{"compound": "Pt3VSSe7", "space_group": "#6", "system": "neutral Se antisite on the Pt site (Se_Pt) (site 3 of 3), 24 atoms per supercell", "method": "HISS", "cell spin magnetic moment [μ_B]": 3.884, "maximum spin magnetic moment on a single atom [μ_B]": 1.862}
{"compound": "Zn4BeTe5", "space_group": "#160", "system": "Bi-for-Zn substitution (Bi_Zn) (site 3 of 4), sublattice concentration 1/16", "method": "PBEsol", "remark": "doubtful: the moment doesn't fit the electron count, so bands are partly filled on this k-mesh", "cell spin magnetic moment [μ_B]": 0.630, "maximum spin magnetic moment on a single atom [μ_B]": 0.180}
{"compound": "WMo2VTe8", "space_group": "P-6m2", "system": "Sb substituting for W, 1 in 4", "method": "r2SCAN+rVV10", "remark": "doubtful: the moment doesn't fit the electron count, so bands are partly filled on this k-mesh", "cell spin magnetic moment [μ_B]": 4.34, "maximum spin magnetic moment on a single atom [μ_B]": 1.268}
{"compound": "NbSe2IBr", "space_group": "#2", "system": "Te-for-I substitution (Te_I), sublattice concentration 1/6", "method": "r2SCAN+D3(BJ)-ATM", "cell spin magnetic moment [μ_B]": 1, "maximum spin magnetic moment on a single atom [μ_B]": 0.407}
{"compound": "IrCaNaH6", "space_group": "#216", "system": "neutral Ir vacancy (V_Ir), 72 atoms per supercell", "method": "TM", "remark": "doubtful: the moment doesn't fit the electron count, so bands are partly filled on this k-mesh", "cell spin magnetic moment [μ_B]": 0.852, "maximum spin magnetic moment on a single atom [μ_B]": 0.022}
{"compound": "inverse trirutile WCr2O6", "system": "neutral Cr vacancy (V_Cr), 36 atoms per supercell", "method": "r2SCAN", "remark": "not the ground state", "cell spin magnetic moment [μ_B]": 18, "maximum spin magnetic moment on a single atom [μ_B]": 2.453}
{"compound": "VMgO3", "space_group": "#63", "system": "C-for-O substitution (C_O) (4-fold site), sublattice concentration 1/18", "method": "vdW-DF-cx", "cell spin magnetic moment [μ_B]": 3.999, "maximum spin magnetic moment on a single atom [μ_B]": 0.974}
{"compound": "scheelite-type WBaO4", "system": "Cd-for-W substitution (Cd_W), sublattice concentration 1/8", "method": "PBEsol", "cell spin magnetic moment [μ_B]": 4}
{"compound": "Rb2MnF5", "space_group": "P4/mmm", "system": "neutral H interstitial, 32-atom cell", "method": "MS0", "remark": "doubtful", "cell spin magnetic moment [μ_B]": 0.021, "maximum spin magnetic moment on a single atom [μ_B]": 4.130}
{"compound": "Gd5Se2O10Br3", "space_group": "#12", "system": "Sb-for-Se substitution (Sb_Se), sublattice concentration 1/4", "method": "r2SCAN", "cell spin magnetic moment [μ_B]": 71, "maximum spin magnetic moment on a single atom [μ_B]": 6.925}
{"compound": "YMnCo4", "space_group": "F-43m", "system": "neutral Y vacancy, 24-atom cell", "method": "PBEsol", "remark": "doubtful", "cell spin magnetic moment [μ_B]": 38.88}
{"compound": "AgCa2NaBr6", "space_group": "#146", "system": "In-for-Ca substitution (In_Ca) (site 1 of 2), sublattice concentration 1/6", "method": "SCAN", "cell spin magnetic moment [μ_B]": 1, "maximum spin magnetic moment on a single atom [μ_B]": 0.347}
{"compound": "FrAsTeO6", "space_group": "P312", "system": "F substituting for O, 1 in 18", "method": "r2SCAN", "remark": "doubtful: the cell isn't fully relaxed", "cell spin magnetic moment [μ_B]": 1, "maximum spin magnetic moment on a single atom [μ_B]": 0.187}
{"compound": "OsLi4H6", "space_group": "#167", "system": "Re-for-Os substitution (Re_Os), sublattice concentration 1/4", "method": "AM05", "cell spin magnetic moment [μ_B]": 1, "maximum spin magnetic moment on a single atom [μ_B]": 0.614}
{"compound": "hexagonal CrSi2", "system": "Au-for-Cr substitution (Au_Cr), sublattice concentration 1/9", "method": "PBEsol+SOC", "cell spin magnetic moment [μ_B]": 0.995, "maximum spin magnetic moment on a single atom [μ_B]": 0.366, "max. abs. orbital moment on a single atom [μ_B]": 0.003}
{"compound": "Al2Fe3Si3", "space_group": "#2", "system": "Sb-for-Al substitution (Sb_Al) (15-fold site), sublattice concentration 1/8", "method": "AK13", "remark": "doubtful", "cell spin magnetic moment [μ_B]": 1.996, "maximum spin magnetic moment on a single atom [μ_B]": 0.983}